Formula	Symmetry	Case	Method	Result
CoIn3	P42/mnm	+1.6% (100) biaxial strain, out-of-plane dimension fixed	r2SCAN	electronic DOS in a window of about ±0.4 eV centered on the Fermi energy 0.444 states/eV per atom; E_strained − E_unstrained 5.793 meV/atom; direction-averaged in-plane stress σip (positive for tension) 2.759 GPa
Zr4AlIn	Cm	-	HSE12s	electronic DOS in a window of about ±0.4 eV centered on the Fermi energy 0.776 states/eV per atom
Ga5AlN2As4	Cm	uniaxial [001] strain of +3%, laterally clamped	LDA	electronic DOS in a window of about ±0.4 eV centered on the Fermi energy 0.043 states/eV per atom
TaMo2	P63/mmc	fixed TaCr2 cell	PBEsol	electronic DOS in a window of about ±0.4 eV centered on the Fermi energy 0.902 states/eV per atom
TaNb5C6	R32	-	LDA	electronic DOS in a window of about ±0.4 eV centered on the Fermi energy 0.432 states/eV per atom
Al6Te7Se	Pm	-	rev-vdW-DF2	electronic DOS in a window of about ±0.4 eV centered on the Fermi energy 0.206 states/eV per atom
ZrNbC	P-3m1	-	LDA	electronic DOS in a window of about ±0.4 eV centered on the Fermi energy 0.760 states/eV per atom
Nb4TeS7	P3m1	strained +3.38% in shear between [11-20] and [0001]	r²SCAN+D3(BJ)	electronic DOS in a window of about ±0.4 eV centered on the Fermi energy 0.520 states/eV per atom; E_strained − E_unstrained 1.068 meV/atom; stress in shear 0.493 GPa
Sn4Si7C	Pm	-	MS-B86bl	electronic DOS in a window of about ±0.4 eV centered on the Fermi energy 0.126 states/eV per atom
Zr3As4	I-43d	uniaxially strained by -2.4% along [001]	r2SCAN	electronic DOS in a window of about ±0.4 eV centered on the Fermi energy 0.215 states/eV per atom; E_strained − E_unstrained 6.494 meV/atom; stress along the uniaxial loading direction (positive for tension) -4.469 GPa
Ta11NbCr4	Pm-3m	uniaxially strained by +1% along [111]	PBEsol	electronic DOS in a window of about ±0.4 eV centered on the Fermi energy 1.202 states/eV per atom; E_strained − E_unstrained 0.571 meV/atom; stress along the uniaxial loading direction (positive for tension) 1.249 GPa
SiSb2Te4	R-3m	R-3m order with 20% unlike pairs	LDA	electronic DOS in a window of about ±0.4 eV centered on the Fermi energy 0.365 states/eV per atom
IrMn	P4/mmm	+0.5% (001) biaxial strain	HSE06	electronic DOS in a window of about ±0.4 eV centered on the Fermi energy 0.792 states/eV per atom; maximum spin magnetic moment on a single atom 3.890 μB
MoMnAs	P-43m	-	r²SCAN+rVV10	electronic DOS in a window of about ±0.4 eV centered on the Fermi energy 0.391 states/eV per atom; relative energy E_rel (reference: F-43m ordering) 283.1 meV/atom
NbAuGa	P-6m2	-	HSEsol	electronic DOS in a window of about ±0.4 eV centered on the Fermi energy 0.416 states/eV per atom
VSb3S8	R-3m	-	r²SCAN+D3(BJ)	electronic DOS in a window of about ±0.4 eV centered on the Fermi energy 0.259 states/eV per atom; spin polarisation of the electronic states near the Fermi level 3.68 %; maximum spin magnetic moment on a single atom 1.807 μB
Co5Cu7	Cmmm	-	PBEsol	electronic DOS in a window of about ±0.4 eV centered on the Fermi energy 0.900 states/eV per atom; spin polarisation of the electronic states near the Fermi level -60.86 %; Hill shear modulus 79.50 GPa; polycrystalline Young's modulus (Hill) 209.8 GPa; maximum spin magnetic moment on a single atom 1.632 μB; VRH Poisson's ratio 0.320
Mn2IrCo2CuAl2	P-4m2	ordered, space group P-4m2, 100% unlike pairs	PBEsol	electronic DOS in a window of about ±0.4 eV centered on the Fermi energy 0.576 states/eV per atom; spin polarisation of the electronic states near the Fermi level 22.64 %; maximum spin magnetic moment on a single atom 3.019 μB
Ti2P	Pnma	-	r2SCAN	electronic DOS in a window of about ±0.4 eV centered on the Fermi energy 0.745 states/eV per atom
SiCoGe	Pnma	-	r²SCAN-L	electronic DOS in a window of about ±0.4 eV centered on the Fermi energy 0.595 states/eV per atom
V15Fe	Cmmm	16 GPa	MS0	electronic DOS in a window of about ±0.4 eV centered on the Fermi energy 1.326 states/eV per atom
orthorhombic MnAl6	-	strained +3.6% in shear between [001] and [100]	r²SCAN-L	electronic DOS in a window of about ±0.4 eV centered on the Fermi energy 0.342 states/eV per atom
In4HgTe3	Cmmm	-	PBEsol	electronic DOS in a window of about ±0.4 eV centered on the Fermi energy 0.407 states/eV per atom
CoNiAu2Sn8	Fmmm	-	N12	electronic DOS in a window of about ±0.4 eV centered on the Fermi energy 0.497 states/eV per atom